Calculated properties

r2SCAN+rVV10 gives the band of the antisymmetric deformation of CH3 bonded to Si (4 modes per cell) at the reacting site after the step O-H* + SiMe3Cl → O-SiMe2Cl* + CH4 on SiO₂ (amorphous, surface OH: 4.1 nm⁻²) (lateral cell size 1.5 nm²) (remark: such values missed their lab check in r2SCAN+rVV10; one small patch, and a learned potential made the glass; the product may have lower forms) a harmonic wavenumber of the lowest mode in the band of 1426 cm⁻¹ and a max. harmonic freq. in the band of 1442 cm⁻¹. HSE06 ΔSCF on r2SCAN+rVV10 geometries gives an Al atom (in C5H13AlO; bonded to 2 C and O, and to F of the surface) of reacted AlMe2(OiPr) (turned into C5H13AlFO (with F from the slab, on Si)) on (2×1)-reconstructed Si(100) surface with each dimer atom capped by one F (at a coverage of 0.85/nm²) (remark: not checked against measurements; other products may be lower) a ΔBE(Al 2p3/2) vs. Al bonded to O and 2 C in AlMe2(OiPr) gas of -0.25 eV. LAK on r2SCAN geometries predicts that an O atom (bonded to 1 In, 1 Ga and 2 Zn; 3.23 Å from the defect) at interstitial H (charge +1; as a hydroxyl; nearest metals Ga at 2.4 Å, Zn at 2.5 Å, Zn at 2.7 Å, Zn at 2.8 Å and Ga at 2.9 Å) in am-InGaZnO₄ (remark: such values missed their lab check; a learned potential made the glass; includes a lasting rearrangement of the glass) has a ¹⁷O C_Q of -2.98 MHz. DFT (r2SCAN) predicts that interstitial antimony diffusion in beta-Si₃N₄ (path: the lowest for long-range travel along one line, charge +1) (remark: not checked against measurements) has a migration energy ΔE_m of 0.07 eV, a pressure derivative of the migration barrier, dE_m/dP of -0.1 Å³, a biaxial strain sensitivity of the activation energy for migration, (001) plane, tension positive of -13 meV/% and a strain derivative of the migration barrier for uniaxial stress along [100] (tensile strain positive) of -4 meV/%. ωB97M-V/C-PCM//B3LYP-D4 predicts that aqueous Si–O scission in a Si(OSiH₃)₂(OH)-OSiH₃ cluster used to model SiO₂ (H2O as the attacking species, F⁻ as the assisting anion) (3 added explicit waters, c(etchant) = 1 mol/L, along the associative path) (remark: this method missed its lab check) has a ΔG‡ of TS4 (Si–O bond scission) measured from the separated reactants at 25 °C of 62.6 kJ mol⁻¹ and a G(product complex) − G(separated reactants) at 25 °C of 17.8 kJ mol⁻¹. DFT (r2SCAN) gives Ru [P63/mmc] (in tension along [2-1-10], other stresses relaxed) a ρv² of the slowest elastic wave at 10% elongation of 62.2 GPa. HSE06-D3(BJ)//r2SCAN+rVV10 gives the reaction Hf* + F* + HNMe2(g) → Hf(NMe2)* + HF(g) at a top Hf atom (originally bonded to 5 F and 1 O) on non-crystalline HfO₂ with 6.7 F atoms per square nanometre (lateral cell area of 1.19 nm²) (remark: not checked against measurements; one patch of a glass that a learned potential made; the surface is metastable, as it has a lower form) a reaction energy ΔE for taking up the ligand of 0.65 eV. CCSD(T) with measured sublimation enthalpies predicts that deposition of solid Mo from gaseous MoI₄ and CH₃OH by MoI₄ + 2 CH₃OH → Mo + 2 HCHO + 4 HI, with all other species gaseous has a heat of reaction at 298 K (ΔH) of 1.97 eV.